1. Mo3Al (Pm-3n), freestanding 0.61 nm thick membrane with (110) surface orientation, made, 7-atomic-layer slab, both surfaces Mo-terminated, unrelaxed spacing of 0.87 Å to the subsurface Al layer, T = 300 K, transport along [001]: DFT (r2SCAN) (remark: not checked against measurements; magnetic here, unlike the bulk, perhaps spuriously; functionals differ widely on its moments) ballistic conductance normalised to width 5.33 G₀/nm, ballistic Landauer conductance per cross-sectional area G/A 0.674 ×10¹⁵ S/m², ballistic conductance per unit area relative to bulk 1.17, conductivity normalised by its bulk value at the same constant τ 1.21, majority-spin ballistic conductance fraction G_maj/(G_maj + G_min) 54 %
2. titanium disilicide (Fddd), freestanding 1.24 nm thick membrane with (111) surface orientation, made, a < b < c setting, 20 atomic layers, Si-terminated on both faces with the cut 0.28 Å above the next Si layer, ordered H adlayer of 4.4 atoms/nm² on the top face, 300 K, current along [1-10]: DFT (r2SCAN) (remark: not checked against measurements) width-normalised ballistic conductance for a chemical potential shift of -0.2 eV 6.54 G₀/nm, width-normalised ballistic conductance for a chemical potential shift of -0.1 eV 5.95 G₀/nm, width-normalised ballistic conductance for a chemical potential shift of +0.1 eV 5.05 G₀/nm, width-normalised ballistic conductance for a chemical potential shift of +0.2 eV 4.76 G₀/nm
3. molybdenum phosphide (P-6m2), freestanding 3.02 nm thick membrane with (0001) surface orientation, made, conduction along [1-100] at 300 K, ordered array of 5.5 fluorine adatoms per nm² on the upper face of 19 atomic layers ending in molybdenum on both sides: PBEsol on rescaled r2SCAN geometries (remark: not checked against measurements) ballistic conductance normalised to width 23.1 G₀/nm, ballistic Landauer conductance per cross-sectional area G/A 0.597 ×10¹⁵ S/m², ballistic conductance per unit area relative to bulk 0.964, conductivity normalised by its bulk value at the same constant τ 0.618, ballistic conductance normalised by that of the bare film for the same transport direction 0.951
4. trimolybdenum silicide (Pm-3n), freestanding 0.74 nm thick membrane with (111) surface orientation, made, conduction along [1-21] at 300 K, 11 layers of atoms, each face ending in silicon: PBEsol + non-self-consistent spin-orbit coupling on rescaled r2SCAN geometries (remark: not checked against measurements) width-normalised ballistic conductance for a chemical potential shift of -0.2 eV 3.34 G₀/nm, width-normalised ballistic conductance for a chemical potential shift of -0.1 eV 2.86 G₀/nm, width-normalised ballistic conductance for a chemical potential shift of +0.1 eV 2.03 G₀/nm, width-normalised ballistic conductance for a chemical potential shift of +0.2 eV 2.04 G₀/nm